Formula	Symmetry	Case	Functional	Remark	Result
Mn3Ni9Ga4	P4/mmm	-	r²SCAN	-	E_form -0.4 eV atom⁻¹
tetragonal FePd2Pt5	No. 139	-	r²SCAN	-	lowest antisite pair formation energy 0.10 eV
zinc blende cadmium selenide	-	antimony in an interstitial position (Sb_i)	the study of a defect (r2SCAN, against HSE06's band edges)	-	formation energy of the defect with the Fermi level at mid-gap, under growth conditions that favour it 2.74 eV; midgap interstitial formation energy E_form relative to the elemental phase 2.74 eV
orthorhombic Ca7Pt24SbO48	No. 65	NSP calculation	r²SCAN	-	E_form -1.2 eV atom⁻¹
monoclinic HgC4N2H14Br4(001)	No. 14	-	band alignment in G0W0 (on r2SCAN's bands)	-	E_vac − E_VBM at the G0W0 level 7.65 eV; EA (G0W0, most stable surface) 4.19 eV
CaCu3Mn2Ru2O12	Pn-3	-	r²SCAN	the magnetic order is undecided	maximum local magnetic moment 2.75 Bohr magnetons; saturation magnetisation μ_0M_s 0.30 T; absolute spin polarisation at the Fermi level 100 %; energy gain of the FM state over the most stable alternative spin configuration -21 meV per magnetic atom
KPrPdO3	C2/m	(001) surface	r²SCAN	4f levels left out	VBM depth below vacuum 2.5 eV
CsYS4	P4/nbm	-	an optimally tuned hybrid (PBE-based, with a spin-orbit correction)	-	calculated Eg,dir − Eg,fund (OT hybrid functional) 0.22 eV